First-principles data

crystal  symmetry  case  functional  remark  result
Sc2GaAlN4  P3m1  +0.8% biaxial strain in the (0001) plane  PBEsol  -  strain component in the direction normal to (0001) -0.901 %
MgZnO2  P3m1  -1% biaxial strain in the (0001) plane  PBEsol+D3  -  volume 11.7 Å^3/atom
AuGaTe2  R-3m  -  PW91  -  electronic DOS in a window of about ±0.2 eV centered on the Fermi energy 0.523 states/eV per atom; ⟨v_F⟩ 8.290 10⁵ m/s
Ba3Hf2SnO9  P-3m1  -  PBEsol  -  density 7.980 g/cm3; average nearest-neighbor distance 2.245 angstrom; a-axis length 5.871 angstrom; unit cell dimension c 7.191 angstrom; average nearest-neighbor distance at the 6-coordinate Sn site 2.068 angstrom
MoV3Se8  C2/m  -  PBEsol  -  electronic DOS in a window of about ±0.4 eV centered on the Fermi energy 0.616 states/eV per atom; spin polarization around the Fermi energy 4.13 %; largest atomic spin magnetic moment 1.062 μB
Pt  -  -  PBEsol  -  electronic DOS in a window of about ±0.2 eV centered on the Fermi energy 1.867 states/eV per atom; ⟨v_F⟩ 4.155 10⁵ m/s
CoNiSi4  R-3m  -  revPBE  -  electronic DOS in a window of about ±0.2 eV centered on the Fermi energy 0.180 states/eV per atom
HgZn3S4  P3m1  -1% biaxial strain in the (10-10) plane  MACE-MPA-0 (machine-learned potential)  -  energy difference ΔE with respect to the unstrained lattice 1.473 meV atom⁻¹; mean biaxial stress (tension positive) -1.092 GPa
monoclinic ZrO2  P2_1/c  -1.6% biaxial strain in the (010) plane  rigid-ion Morse (force field)  -  energy difference ΔE with respect to the unstrained lattice 5.027 meV atom⁻¹; mean biaxial stress (tension positive) -4.577 GPa
rutile GeO2  -  +1% uniaxial strain along [001]  PBE  -  hole effective mass (harmonic mean over directions) 1.402 m0; energy difference ΔE with respect to the unstrained lattice 1.108 meV atom⁻¹; longitudinal stress in uniaxial tension (+) or compression (−) 3.555 GPa
K3Br2I  P-6m2  -  SevenNet-0 (machine-learned potential)  -  wavenumber of the lowest-lying optical phonon at the Brillouin zone centre (negative if imaginary) 34.19 1/cm
delta-Pd2Al3  P-3m1  -  vdW-DF-cx  doubtful: it includes the strain energy of another functional's geometry  formation enthalpy -0.72 eV atom⁻¹